Relaxed structures from a DFT study of the reaction O-Ta(NtBu)(NMe2)2* + NH3 → O-Ta(NtBu)(NH2)(NMe2)* + HNMe2 (co-reactant's ligand exchange; following O-H* + Ta(NtBu)(NMe2)3 → O-Ta(NtBu)(NMe2)2* + HNMe2; the grafted Ta is bonded to one O of the surface) on α-cristobalite SiO2(101) with 4.9 single silanols per nm²

They can include metastable forms, forms that only their symmetry keeps from distorting, and reference structures, such as a clean host or a free molecule. Many lattices were held, and may come from another functional. Learned potentials proposed many of the starting structures, and made any amorphous part.

A slab (8 C, 39 H, 4 N, 64 O, 32 Si and 1 Ta atoms), relaxed in r2SCAN+rVV10 with the first 40 atoms held:
148
Lattice="12.8567 0 0 -2.0524 12.6918 0 0 0 27.5" pbc="T T F"
H 7.08 2.814 6
H 3.353 5.987 6
H -0.375 9.16 6
H 8.755 12.333 6
H 1.73 0.184 6.474
H 10.859 3.357 6.474
H 7.132 6.53 6.474
H 3.405 9.703 6.474
O 5.86 1.102 7.332
O 2.133 4.275 7.332
O 11.262 7.448 7.332
O 7.535 10.621 7.332
Si 6.589 2.542 7.355
Si 2.862 5.715 7.355
Si -0.866 8.888 7.355
Si 8.264 12.061 7.355
Si 2.254 0.294 7.843
O 9.266 0.518 7.774
Si 11.383 3.467 7.843
O 5.539 3.691 7.774
Si 7.656 6.64 7.843
O 1.812 6.864 7.774
Si 3.929 9.813 7.843
O 10.942 10.037 7.774
O 0 2.816 7.898
O 9.129 5.989 7.898
O 5.402 9.162 7.898
O 1.675 12.335 7.898
Si 5.232 0.017 8.345
O 2.383 1.84 8.29
Si 1.505 3.19 8.345
O 11.512 5.013 8.29
Si 10.634 6.363 8.345
O 7.785 8.186 8.29
Si 6.907 9.536 8.345
O 4.058 11.358 8.29
O 7.806 2.577 8.414
O 4.078 5.75 8.414
O 0.351 8.923 8.414
O 9.48 12.096 8.414
Si 1.647 8.065 8.849
Si 10.778 11.239 8.844
Si 9.108 1.718 8.854
O 10.408 2.677 8.866
Si 5.378 4.895 8.856
O 6.683 5.847 8.866
O 2.954 9.016 8.868
O -0.774 12.192 8.868
O 5.249 0.645 9.832
O 1.551 3.83 9.825
O 10.649 6.992 9.832
O 6.937 10.16 9.834
O 1.411 7.486 10.337
O 10.556 10.645 10.326
O 8.945 1.131 10.352
O 5.187 4.348 10.365
O 0.131 2.115 11.207
Si 4.635 0.378 11.3
Si 0.893 3.543 11.263
O 9.239 5.308 11.273
Si 10.012 6.731 11.289
O 5.506 8.486 11.268
Si 6.311 9.894 11.294
O 1.826 11.639 11.289
O -0.147 4.726 11.615
O 3.604 1.568 11.666
O 8.993 7.925 11.657
O 5.291 11.088 11.668
Si -1.741 10.824 11.83
Si 9.446 1.328 11.882
Si 5.678 4.527 11.9
Si 1.944 7.65 11.854
O 3.415 7.002 11.986
O -0.278 10.164 11.97
O 10.927 0.725 12.121
O 7.146 3.892 12.106
O -1.593 12.386 12.222
Si 12.483 1.071 12.344
O 9.537 2.891 12.271
O 2.089 9.199 12.291
O 5.828 0.421 12.389
O 2.04 3.551 12.403
Si 8.69 4.262 12.388
O 5.786 6.078 12.351
O 11.195 6.74 12.394
Si 4.923 7.444 12.368
O 7.478 9.894 12.411
Si 1.238 10.579 12.371
O 8.422 0.526 12.838
Si 3.372 2.716 12.787
O 4.636 3.725 12.843
Si -0.354 5.862 12.751
O 0.926 6.849 12.83
Si 8.821 9.073 12.794
O 10.088 10.074 12.823
Si 5.08 12.238 12.788
O -0.112 1.734 13.818
O 1.323 11.207 13.838
O 8.833 4.905 13.875
O 5.051 8.09 13.857
H 4.871 9.034 13.964
H 0.815 1.707 14.108
O 3.035 2.076 14.241
H 9.732 5.078 14.185
O -0.671 5.157 14.187
O 4.836 11.515 14.221
H -0.371 4.246 14.291
O 8.726 8.449 14.286
H 8.053 7.777 14.431
H 3.656 1.435 14.655
H 5.773 2.488 14.662
H 4.145 11.939 14.779
H 7.163 1.416 14.909
H 2.424 7.939 15
H 0.853 8.747 15.008
H -1.011 10.342 14.952
H 10.748 11.724 14.976
C 6.435 2.054 15.413
C 1.728 8.518 15.621
C -1.404 11.142 15.584
Ta 1.584 11.539 15.742
N 4.815 0.243 15.854
H 6.988 2.873 15.883
N 2.361 9.731 16.116
N -0.335 11.989 16.091
H 0.418 0.94 16.335
H 4.24 8.791 16.313
H 1.399 7.869 16.447
H 10.88 10.675 16.4
C 5.647 1.269 16.471
H 4.038 2.73 16.584
C 1.2 0.395 16.881
C 3.554 9.432 16.883
H 5.216 12.577 16.896
H 1.991 1.108 17.127
H 4.097 10.347 17.136
C 4.763 2.253 17.248
C 6.651 0.614 17.429
H 5.373 3.034 17.71
H 0.739 0.04 17.821
H 3.314 8.892 17.816
H 7.314 1.368 17.864
H 4.214 1.744 18.049
N 1.599 11.577 18.109
H 6.14 0.104 18.253
H 0.874 10.947 18.437
H 2.483 11.252 18.491
H 1.414 12.493 18.506

A slab (8 C, 39 H, 4 N, 64 O, 32 Si and 1 Ta atoms), relaxed in r2SCAN+rVV10 with the first 40 atoms held:
148
Lattice="12.8567 0 0 -2.0524 12.6918 0 0 0 27.5" pbc="T T F"
H 7.08 2.814 6
H 3.353 5.987 6
H -0.375 9.16 6
H 8.755 12.333 6
H 1.73 0.184 6.474
H 10.859 3.357 6.474
H 7.132 6.53 6.474
H 3.405 9.703 6.474
O 5.86 1.102 7.332
O 2.133 4.275 7.332
O 11.262 7.448 7.332
O 7.535 10.621 7.332
Si 6.589 2.542 7.355
Si 2.862 5.715 7.355
Si -0.866 8.888 7.355
Si 8.264 12.061 7.355
Si 2.254 0.294 7.843
O 9.266 0.518 7.774
Si 11.383 3.467 7.843
O 5.539 3.691 7.774
Si 7.656 6.64 7.843
O 1.812 6.864 7.774
Si 3.929 9.813 7.843
O 10.942 10.037 7.774
O 0 2.816 7.898
O 9.129 5.989 7.898
O 5.402 9.162 7.898
O 1.675 12.335 7.898
Si 5.232 0.017 8.345
O 2.383 1.84 8.29
Si 1.505 3.19 8.345
O 11.512 5.013 8.29
Si 10.634 6.363 8.345
O 7.785 8.186 8.29
Si 6.907 9.536 8.345
O 4.058 11.358 8.29
O 7.806 2.577 8.414
O 4.078 5.75 8.414
O 0.351 8.923 8.414
O 9.48 12.096 8.414
Si 9.108 1.72 8.85
Si 1.646 8.064 8.849
Si 10.779 11.239 8.842
O 10.408 2.678 8.864
Si 5.378 4.893 8.856
O 6.681 5.847 8.865
O 2.952 9.016 8.868
O -0.773 12.193 8.867
O 5.25 0.603 9.85
O 1.566 3.856 9.813
O 10.647 7.004 9.828
O 6.924 10.168 9.83
O 8.941 1.134 10.343
O 1.407 7.468 10.331
O 10.569 10.647 10.328
O 5.189 4.333 10.361
O 0.139 2.148 11.165
Si 0.901 3.574 11.247
Si 4.652 0.39 11.333
O 9.208 5.378 11.292
Si 10.013 6.781 11.293
O 5.473 8.542 11.283
Si 6.288 9.944 11.297
O 1.816 11.672 11.425
O 3.634 1.613 11.634
O -0.144 4.75 11.604
O 9.028 8.002 11.663
O 5.307 11.175 11.653
Si 1.95 7.636 11.844
Si -1.735 10.86 11.828
Si 9.457 1.374 11.861
Si 5.691 4.539 11.891
O 3.421 6.991 11.975
O -0.283 10.187 12.013
O 10.933 0.752 12.089
O 7.155 3.896 12.106
O 9.575 2.946 12.203
O -1.579 12.433 12.184
Si 12.482 1.113 12.304
O 5.816 6.103 12.285
O 2.095 9.185 12.265
O 5.835 0.466 12.431
O 2.043 3.573 12.395
Si 8.694 4.29 12.384
O 11.206 6.773 12.39
Si 4.927 7.452 12.355
O 7.469 9.945 12.4
Si 1.241 10.551 12.449
Si -0.356 5.878 12.747
O 8.433 0.618 12.843
Si 3.386 2.747 12.76
O 0.934 6.853 12.839
Si 8.814 9.146 12.795
O 10.081 10.154 12.843
Si 5.113 12.3 12.809
O 4.64 3.761 12.853
O -0.13 1.802 13.77
O 8.838 4.884 13.887
O 5.076 8.038 13.859
H 0.8 1.857 14.042
O 1.319 11.018 13.973
H 4.552 8.812 14.135
O 3.027 2.053 14.197
H 9.73 5.088 14.196
O -0.681 5.164 14.176
O 4.964 11.582 14.239
H -0.442 4.233 14.255
O 8.702 8.535 14.293
H -0.813 12.155 14.405
H 3.613 1.358 14.531
H 7.893 8.05 14.491
H -0.792 9.529 14.578
H 4.241 11.876 14.846
H 5.537 2.232 15.049
H 7.075 1.371 15.246
H 1.544 8.31 15.166
H 3.037 7.397 15.29
C -1.073 12.127 15.459
C -1.026 9.688 15.632
H 10.694 12.075 15.558
H 10.741 9.701 15.736
C 6.25 1.847 15.782
C 2.463 8.207 15.759
N 3.227 9.452 15.76
H 1.343 0.346 15.94
Ta 1.915 10.96 15.873
N -0.421 10.96 16.082
N 2.944 12.429 16.067
H -0.618 8.863 16.22
H 6.658 2.705 16.325
H 4.999 8.465 16.331
H 5.034 10.233 16.484
C 4.409 9.348 16.604
C 5.589 0.87 16.763
H 2.189 7.892 16.78
H 3.735 1.998 16.869
H -0.558 11.041 17.086
H 5.397 12.524 17.172
C 4.488 1.588 17.549
C 6.659 0.345 17.727
H 4.128 9.249 17.667
N 1.529 10.586 17.843
H 4.906 2.416 18.13
H 3.997 0.889 18.232
H 7.112 1.17 18.286
H 0.801 10.019 18.262
H 4.17 12.332 18.441
H 2.28 10.669 18.518

A slab (8 C, 39 H, 4 N, 64 O, 32 Si and 1 Ta atoms), relaxed in r2SCAN+rVV10 with the first 40 atoms held:
148
Lattice="12.8567 0 0 -2.0524 12.6918 0 0 0 27.5" pbc="T T F"
H 7.08 2.814 6
H 3.353 5.987 6
H -0.375 9.16 6
H 8.755 12.333 6
H 1.73 0.184 6.474
H 10.859 3.357 6.474
H 7.132 6.53 6.474
H 3.405 9.703 6.474
O 5.86 1.102 7.332
O 2.133 4.275 7.332
O 11.262 7.448 7.332
O 7.535 10.621 7.332
Si 6.589 2.542 7.355
Si 2.862 5.715 7.355
Si -0.866 8.888 7.355
Si 8.264 12.061 7.355
Si 2.254 0.295 7.843
O 9.267 0.518 7.773
Si 11.383 3.467 7.843
O 5.539 3.691 7.773
Si 7.656 6.64 7.843
O 1.812 6.864 7.773
Si 3.929 9.813 7.843
O 10.941 10.037 7.773
O 0 2.816 7.898
O 9.129 5.989 7.898
O 5.402 9.162 7.898
O 1.675 12.335 7.898
Si 5.232 0.017 8.345
O 2.383 1.84 8.29
Si 1.505 3.19 8.345
O 11.512 5.013 8.29
Si 10.634 6.363 8.345
O 7.785 8.186 8.29
Si 6.907 9.536 8.345
O 4.058 11.358 8.29
O 7.806 2.577 8.414
O 4.078 5.75 8.414
O 0.351 8.923 8.414
O 9.481 12.096 8.414
Si 10.776 11.237 8.848
Si 9.109 1.721 8.852
O 10.409 2.679 8.864
Si 5.379 4.891 8.85
O 6.68 5.85 8.865
Si 1.65 8.066 8.853
O 2.955 9.019 8.867
O -0.773 12.188 8.869
O 5.226 0.642 9.831
O 1.55 3.84 9.82
O 10.679 7.008 9.821
O 6.898 10.174 9.833
O 5.201 4.295 10.341
O 10.524 10.65 10.33
O 8.953 1.15 10.355
O 1.456 7.494 10.354
O 0.157 2.12 11.214
O 9.215 5.332 11.207
Si 4.613 0.407 11.306
Si 0.899 3.56 11.263
Si 10.008 6.742 11.256
O 5.483 8.533 11.303
Si 6.279 9.945 11.306
O 1.813 11.664 11.344
O -0.153 4.74 11.602
O 8.988 7.942 11.6
O 3.582 1.603 11.655
O 5.286 11.151 11.709
Si 11.084 10.816 11.838
Si 9.462 1.372 11.878
Si 5.693 4.514 11.868
Si 1.939 7.673 11.888
O -0.306 10.165 11.941
O 10.933 0.759 12.126
O 7.166 3.901 12.118
O 3.414 7.056 12.113
O 5.814 6.085 12.22
O -1.622 12.375 12.238
O 9.576 2.941 12.252
O 2.045 9.22 12.34
O 5.824 0.503 12.37
Si 12.494 1.084 12.354
O 2.048 3.601 12.398
Si 8.709 4.297 12.354
O 11.165 6.739 12.39
Si 4.956 7.443 12.384
O 7.478 9.946 12.393
Si 1.185 10.606 12.409
Si -0.375 5.868 12.743
O 8.423 0.609 12.842
Si 3.372 2.749 12.786
O 4.646 3.748 12.832
O 0.9 6.861 12.838
Si 8.78 9.062 12.752
O 10.068 10.04 12.838
Si 5.074 12.333 12.799
O -0.092 1.755 13.818
O 8.924 5.004 13.813
O 5.117 8.035 13.892
O 1.221 11.192 13.884
H 0.832 1.719 14.119
O 3.027 2.117 14.237
H 9.83 4.958 14.154
O -0.722 5.151 14.167
H 8.711 7.405 14.249
H 6.023 8.206 14.185
O 8.453 8.332 14.172
H -0.347 4.273 14.313
O 4.81 11.71 14.27
H 2.495 9.183 14.615
H 3.629 1.471 14.672
H 5.722 2.603 14.8
H 4.113 12.187 14.791
H 3.818 10.074 14.865
H 7.133 1.547 15.005
H 10.819 11.936 15.007
H -0.994 10.511 15.099
N 2.953 9.761 15.317
C 6.389 2.147 15.535
C -1.356 11.378 15.662
Ta 1.593 11.566 15.819
N 4.802 0.287 15.878
H 6.924 2.953 16.046
H 3.22 9.147 16.08
N -0.255 12.22 16.104
H 0.538 1.204 16.312
H 10.91 11.004 16.512
C 5.609 1.305 16.553
H 3.982 2.739 16.711
C 1.326 0.67 16.861
H 5.182 12.609 16.96
H 2.141 1.362 17.064
C 4.692 2.224 17.365
C 6.601 0.625 17.503
H 3.766 10.528 17.701
N 1.66 10.73 17.67
H 0.891 0.355 17.823
H 5.283 2.98 17.89
H 7.251 1.372 17.97
H 4.136 1.643 18.106
H -0.394 10.805 18.124
H 6.067 0.09 18.291
C 2.885 10.252 18.284
H 2.882 9.155 18.418
C 0.543 10.455 18.554
H 0.444 9.376 18.756
H 3.014 10.687 19.286
H 0.682 10.95 19.528

A slab (8 C, 39 H, 4 N, 64 O, 32 Si and 1 Ta atoms), relaxed in r2SCAN+rVV10 with the first 40 atoms held:
148
Lattice="12.8567 0 0 -2.0524 12.6918 0 0 0 27.5" pbc="T T F"
H 7.08 2.814 6
H 3.353 5.987 6
H -0.375 9.16 6
H 8.755 12.333 6
H 1.73 0.184 6.474
H 10.859 3.357 6.474
H 7.132 6.53 6.474
H 3.405 9.703 6.474
O 5.86 1.102 7.332
O 2.133 4.275 7.332
O 11.262 7.448 7.332
O 7.535 10.621 7.332
Si 6.589 2.542 7.355
Si 2.862 5.715 7.355
Si -0.866 8.888 7.355
Si 8.264 12.061 7.355
Si 2.254 0.295 7.843
O 9.267 0.518 7.773
Si 11.383 3.467 7.843
O 5.539 3.691 7.773
Si 7.656 6.64 7.843
O 1.812 6.864 7.773
Si 3.929 9.813 7.843
O 10.941 10.037 7.773
O 0 2.816 7.898
O 9.129 5.989 7.898
O 5.402 9.162 7.898
O 1.675 12.335 7.898
Si 5.232 0.017 8.345
O 2.383 1.84 8.29
Si 1.505 3.19 8.345
O 11.512 5.013 8.29
Si 10.634 6.363 8.345
O 7.785 8.186 8.29
Si 6.907 9.536 8.345
O 4.058 11.358 8.29
O 7.806 2.577 8.414
O 4.078 5.75 8.414
O 0.351 8.923 8.414
O 9.481 12.096 8.414
Si 10.774 11.237 8.848
Si 9.109 1.721 8.852
O 10.409 2.678 8.864
Si 5.379 4.891 8.851
O 6.68 5.85 8.865
Si 1.65 8.066 8.853
O 2.954 9.02 8.867
O -0.773 12.186 8.869
O 5.227 0.646 9.829
O 1.554 3.833 9.823
O 10.686 7.01 9.82
O 6.902 10.175 9.832
O 5.206 4.294 10.342
O 10.51 10.651 10.328
O 8.95 1.15 10.356
O 1.458 7.489 10.352
O 0.189 2.099 11.224
O 9.248 5.313 11.201
Si 4.625 0.406 11.306
Si 0.923 3.543 11.274
Si 10.028 6.731 11.258
O 5.507 8.525 11.309
Si 6.298 9.939 11.31
O 1.842 11.654 11.345
O -0.136 4.716 11.623
O 8.998 7.919 11.612
O 3.589 1.59 11.672
O 5.302 11.141 11.719
Si 11.094 10.798 11.828
Si 9.478 1.361 11.876
Si 5.714 4.506 11.865
Si 1.954 7.661 11.882
O -0.292 10.144 11.88
O 10.95 0.74 12.099
O 7.19 3.894 12.098
O 3.432 7.046 12.093
O 5.833 6.076 12.222
O -1.607 12.351 12.249
O 9.597 2.927 12.259
Si 8.731 4.285 12.348
O 2.061 9.209 12.334
O 5.846 0.51 12.359
Si 12.508 1.06 12.354
O 2.078 3.596 12.403
O 11.189 6.73 12.387
Si 4.971 7.431 12.382
O 7.505 9.942 12.388
Si 1.187 10.583 12.378
O 8.445 0.597 12.849
Si 3.399 2.742 12.801
O 4.681 3.732 12.836
Si -0.355 5.857 12.751
O 0.924 6.848 12.838
Si 8.798 9.048 12.757
O 10.098 10.012 12.839
Si 5.088 12.335 12.794
O -0.1 1.729 13.821
O 8.935 4.998 13.806
O 5.11 8.021 13.893
O 1.158 11.175 13.854
H 0.804 1.638 14.164
H 9.837 4.951 14.158
O -0.701 5.158 14.184
H 6.009 8.2 14.2
O 8.464 8.328 14.18
O 3.074 2.127 14.259
H -0.327 4.281 14.337
H 8.71 7.397 14.258
O 4.793 11.718 14.265
H 3.662 1.471 14.7
H 3.711 10.161 14.717
H 2.569 9.017 14.788
H 4.077 12.181 14.763
H 5.793 2.552 15.065
H 7.132 1.392 15.188
N 2.959 9.798 15.31
H 10.653 11.873 15.302
H -1.079 10.529 15.476
C 6.418 1.987 15.763
Ta 1.451 11.538 15.763
N 4.687 0.231 15.911
C -1.412 11.465 15.945
H 3.412 9.408 16.13
N -0.313 12.409 16.084
H 0.4 1.335 16.262
H 6.995 2.705 16.355
C 1.314 0.941 16.727
C 5.56 1.111 16.687
H 2.093 1.699 16.661
H 1.493 8.441 16.805
H 4.081 2.68 16.944
H 11.001 11.207 16.919
H 5.033 12.281 16.959
N 1.317 10.444 17.464
C 6.466 0.248 17.573
C 4.707 2.033 17.565
C 1.446 9.026 17.725
H 1.078 0.776 17.792
H 7.13 0.875 18.176
H 4.061 1.453 18.228
H 5.35 2.67 18.179
H 3.808 12.323 18.243
H 0.576 8.657 18.287
H 2.337 8.788 18.332
H 0.894 12.222 18.516
C 0.962 11.146 18.685
H -0.007 10.804 19.084
H 1.717 10.984 19.471

A slab (8 C, 39 H, 4 N, 64 O, 32 Si and 1 Ta atoms), relaxed in r2SCAN+rVV10 with the first 40 atoms held:
148
Lattice="12.8567 0 0 -2.0524 12.6918 0 0 0 27.5" pbc="T T F"
H 7.08 2.814 6
H 3.353 5.987 6
H -0.375 9.16 6
H 8.755 12.333 6
H 1.73 0.184 6.474
H 10.859 3.357 6.474
H 7.132 6.53 6.474
H 3.405 9.703 6.474
O 5.86 1.102 7.332
O 2.133 4.275 7.332
O 11.262 7.448 7.332
O 7.535 10.621 7.332
Si 6.589 2.542 7.355
Si 2.862 5.715 7.355
Si -0.866 8.888 7.355
Si 8.264 12.061 7.355
Si 2.254 0.295 7.843
O 9.267 0.518 7.773
Si 11.383 3.467 7.843
O 5.539 3.691 7.773
Si 7.656 6.64 7.843
O 1.812 6.864 7.773
Si 3.929 9.813 7.843
O 10.941 10.037 7.773
O 0 2.816 7.898
O 9.129 5.989 7.898
O 5.402 9.162 7.898
O 1.675 12.335 7.898
Si 5.232 0.017 8.345
O 2.383 1.84 8.29
Si 1.505 3.19 8.345
O 11.512 5.013 8.29
Si 10.634 6.363 8.345
O 7.785 8.186 8.29
Si 6.907 9.536 8.345
O 4.058 11.358 8.29
O 7.806 2.577 8.414
O 4.078 5.75 8.414
O 0.351 8.923 8.414
O 9.481 12.096 8.414
Si 9.112 1.724 8.844
Si 10.774 11.236 8.846
O 10.408 2.682 8.863
Si 5.378 4.891 8.854
O 6.679 5.849 8.864
Si 1.65 8.067 8.857
O 2.956 9.018 8.865
O -0.774 12.186 8.868
O 1.543 3.853 9.81
O 10.671 7.016 9.818
O 6.927 10.155 9.835
O 5.235 0.603 9.858
O 8.963 1.15 10.346
O 5.199 4.293 10.344
O 10.497 10.649 10.322
O 1.45 7.514 10.364
O 0.159 2.123 11.199
O 9.174 5.361 11.192
Si 9.987 6.759 11.248
Si 4.602 0.366 11.331
Si 0.895 3.567 11.254
O 5.455 8.544 11.305
Si 6.271 9.941 11.289
O 1.759 11.648 11.345
O -0.167 4.738 11.595
O 8.972 7.965 11.592
O 5.297 11.187 11.611
O 3.613 1.594 11.685
Si 11.057 10.816 11.828
Si 9.478 1.409 11.858
Si 5.678 4.517 11.877
Si 1.914 7.687 11.907
O -0.348 10.133 11.922
O 10.936 0.781 12.137
O 7.155 3.909 12.131
O 3.391 7.072 12.125
O 9.583 2.977 12.216
O 5.792 6.092 12.213
O -1.629 12.375 12.218
Si 12.505 1.092 12.348
Si 8.696 4.32 12.345
O 5.784 0.376 12.449
O 2.056 3.611 12.369
O 11.139 6.737 12.385
Si 4.934 7.449 12.389
O 2.008 9.229 12.383
O 7.438 9.95 12.413
Si 1.123 10.604 12.425
Si -0.399 5.865 12.736
O 8.414 0.664 12.816
Si 3.361 2.747 12.802
O 4.637 3.75 12.845
O 0.874 6.857 12.835
Si 8.754 9.073 12.752
O 10.027 10.066 12.834
Si 5.123 12.321 12.752
O -0.072 1.765 13.805
O 8.931 5.017 13.805
O 5.105 8.038 13.896
O 1.092 11.222 13.883
H 0.851 1.728 14.116
H 9.843 4.973 14.132
O 2.955 2.141 14.24
O -0.761 5.143 14.154
H 6.014 8.185 14.191
O 8.432 8.341 14.172
O 5.075 11.628 14.233
H -0.364 4.278 14.316
H 8.718 7.423 14.265
H 2.624 9.43 14.621
H 5.889 11.727 14.735
H 3.504 1.492 14.766
H 5.564 2.655 14.891
H 10.557 11.901 14.936
H 3.795 10.486 14.995
H 6.756 1.365 15.106
H -1.227 10.502 15.092
N 2.956 10.032 15.371
C 6.15 2.106 15.63
C -1.616 11.379 15.62
Ta 1.336 11.645 15.837
N 4.37 0.461 16.02
N -0.541 12.256 16.048
H 6.822 2.817 16.12
H 3.252 9.42 16.124
H 0.167 1.177 16.257
H 10.64 11.018 16.47
C 5.248 1.421 16.664
H 3.756 3.003 16.671
C 1.01 0.71 16.784
H 1.8 1.449 16.917
H 4.669 12.616 17.201
C 4.402 2.481 17.382
N 1.337 10.682 17.632
C 6.124 0.699 17.692
H 0.646 0.41 17.779
H 3.442 10.553 17.839
H 5.048 3.219 17.867
H -0.743 10.725 17.976
H 3.777 2.011 18.146
H 6.806 1.401 18.182
C 2.524 10.232 18.335
H 5.502 0.225 18.455
H 2.549 9.134 18.45
C 0.179 10.423 18.469
H 0.097 9.352 18.714
H 2.556 10.654 19.352
H 0.25 10.964 19.426

A slab (8 C, 39 H, 4 N, 64 O, 32 Si and 1 Ta atoms), relaxed in r2SCAN+rVV10 with the first 40 atoms held:
148
Lattice="12.8567 0 0 -2.0524 12.6918 0 0 0 27.5" pbc="T T F"
H 7.08 2.814 6
H 3.353 5.987 6
H -0.375 9.16 6
H 8.755 12.333 6
H 1.73 0.184 6.474
H 10.859 3.357 6.474
H 7.132 6.53 6.474
H 3.405 9.703 6.474
O 5.86 1.102 7.332
O 2.133 4.275 7.332
O 11.262 7.448 7.332
O 7.535 10.621 7.332
Si 6.589 2.542 7.355
Si 2.862 5.715 7.355
Si -0.866 8.888 7.355
Si 8.264 12.061 7.355
Si 2.254 0.294 7.843
O 9.266 0.518 7.774
Si 11.383 3.467 7.843
O 5.539 3.691 7.774
Si 7.656 6.64 7.843
O 1.812 6.864 7.774
Si 3.929 9.813 7.843
O 10.942 10.037 7.774
O 0 2.816 7.898
O 9.129 5.989 7.898
O 5.402 9.162 7.898
O 1.675 12.335 7.898
Si 5.232 0.017 8.345
O 2.383 1.84 8.29
Si 1.505 3.19 8.345
O 11.512 5.013 8.29
Si 10.634 6.363 8.345
O 7.785 8.186 8.29
Si 6.907 9.536 8.345
O 4.058 11.358 8.29
O 7.806 2.577 8.414
O 4.078 5.75 8.414
O 0.351 8.923 8.414
O 9.48 12.096 8.414
Si 10.775 11.237 8.847
Si 9.11 1.72 8.852
O 10.409 2.679 8.865
Si 5.379 4.891 8.851
O 6.68 5.85 8.866
Si 1.651 8.066 8.853
O 2.955 9.02 8.868
O -0.774 12.188 8.87
O 5.229 0.645 9.83
O 1.551 3.839 9.821
O 10.679 7.006 9.823
O 6.9 10.175 9.832
O 5.202 4.295 10.342
O 10.519 10.648 10.328
O 8.954 1.146 10.354
O 1.458 7.492 10.353
O 0.162 2.118 11.217
O 9.22 5.328 11.213
Si 4.618 0.407 11.305
Si 0.904 3.557 11.265
Si 10.012 6.74 11.26
O 5.496 8.528 11.307
Si 6.286 9.944 11.307
O 1.821 11.663 11.339
O -0.148 4.737 11.608
O 8.992 7.938 11.607
O 3.585 1.6 11.659
O 5.29 11.145 11.713
Si 11.09 10.811 11.831
Si 9.468 1.367 11.877
Si 5.699 4.509 11.869
Si 1.946 7.67 11.885
O -0.299 10.158 11.92
O 10.939 0.75 12.122
O 7.172 3.893 12.115
O 3.422 7.054 12.107
O 9.583 2.935 12.25
O 5.821 6.079 12.222
O -1.613 12.37 12.232
O 2.054 9.218 12.336
O 5.831 0.503 12.367
Si 12.499 1.076 12.352
O 2.054 3.599 12.4
Si 8.714 4.29 12.356
O 11.171 6.738 12.393
Si 4.964 7.438 12.384
O 7.488 9.951 12.391
Si 1.188 10.602 12.397
Si -0.368 5.868 12.746
O 8.43 0.604 12.843
Si 3.378 2.746 12.79
O 4.654 3.744 12.835
O 0.909 6.86 12.836
Si 8.787 9.064 12.754
O 10.081 10.035 12.838
Si 5.079 12.332 12.798
O -0.088 1.74 13.82
O 8.925 4.987 13.82
O 5.119 8.027 13.894
O 1.212 11.185 13.873
H 0.837 1.706 14.118
O 3.035 2.116 14.241
H 9.829 4.939 14.163
O -0.711 5.158 14.174
H 6.024 8.196 14.191
O 8.453 8.345 14.178
H -0.319 4.291 14.332
H 8.733 7.426 14.274
O 4.81 11.715 14.272
H 2.501 9.199 14.585
H 3.636 1.467 14.678
H 4.105 12.19 14.781
H 5.717 2.637 14.85
H 3.822 10.078 14.875
H 7.111 1.552 15.006
H 10.82 11.892 14.997
H -0.992 10.475 15.172
N 2.948 9.762 15.306
C 6.382 2.146 15.563
C -1.359 11.37 15.685
Ta 1.574 11.565 15.807
N 4.772 0.295 15.862
H 6.936 2.924 16.096
H 3.198 9.134 16.063
N -0.264 12.239 16.09
H 0.492 1.2 16.263
C 5.597 1.284 16.56
H 10.903 11.041 16.55
C 1.312 0.713 16.807
H 3.994 2.739 16.755
H 2.117 1.432 16.948
H 5.156 12.562 16.922
C 4.691 2.192 17.396
C 6.58 0.564 17.488
H 3.729 10.414 17.687
N 1.631 10.715 17.654
H 0.918 0.432 17.797
H 5.291 2.922 17.947
H 7.235 1.286 17.984
H 4.121 1.597 18.116
H -0.412 10.893 18.132
H 6.037 0.006 18.254
C 2.834 10.177 18.266
H 2.777 9.082 18.398
C 0.515 10.521 18.563
H 0.376 9.455 18.805
H 2.984 10.605 19.269
H 0.686 11.045 19.517
